PET-OMat-S+D3(BJ) (machine-learned potential) run on VAlO₃ [P2₁/m, monoclinic], (110) surface, 10.4 Å thick (remark: not the ground state) finished: E_surf = 1.48 J m⁻²
r2SCAN+SOC run on TiPd₄ [I4/m, tetragonal], (110) surface, 8.7 Å thick finished: E_surf = 1.76 J m⁻²
DFT (PBEsol) run on YRh₂Zn₄ [P4₂/mnm, tetragonal], (001) surface, 10.3 Å thick finished: electronic density of states near the Fermi level (within about 0.2 eV) = 0.455 states/eV per atom
HSE06 hybrid DFT run on SnPtO₄ [I4₁md, tetragonal], F_O (next to 1 Pt and 2 Sn), 1/16 substitution finished: a = 6.590 Å, c-axis length = 6.382 Å, average nearest-neighbor distance at the 3-coordinate dopant site = 2.160 Å, volume change per atom = 1.694 %
DFT-LDA run on CaZrP₂ [R3m, rhombohedral] finished: electronic density of states near the Fermi level (within about 0.2 eV) = 0.208 states/eV per atom, average electron speed at the Fermi level = 5.004 10⁵ m/s
DFT (PBEsol) run on B2 PdCu, Hf_Cu, dopant: Hf, 12.5% finished: electronic density of states near the Fermi level (within about 0.4 eV) = 0.311 states/eV per atom
optB86b-vdW run on TaRhCu₄ [F4̄3m, cubic] finished: electronic density of states near the Fermi level (within about 0.4 eV) = 0.412 states/eV per atom
r2SCAN+D3(BJ) run on ScGaO₃ [C2/c, monoclinic], P_O (next to 1 Ga and 2 Sc), 1/24 substitution finished: net μ_spin per cell = 1 Bohr magnetons, maximum atom-resolved spin moment = 0.398 Bohr magnetons
BEEF-vdW run on CeRh₂B₂C [I4/mmm, tetragonal] (remark: doubtful: the average over energy may be far from the value at the Fermi level itself, and can even change the other way) finished: electronic density of states near the Fermi level (within about 0.2 eV) = 1.176 states/eV per atom
PET-OMat-S (machine-learned potential) run on CaLi₄AsP [P2/m, monoclinic] finished: average volume per atom = 17.3 Å³ per atom
DFT (PBEsol) run on YScCS [R3m, rhombohedral] finished: average volume per atom = 16.5 Å³ per atom
HSE06 hybrid DFT run on TaNb₂N₃ [P3̄m1, trigonal], Vac_Ta⁰, simulation box of 48 atoms finished: electronic density of states near the Fermi level (within about 0.4 eV) = 0.149 states/eV per atom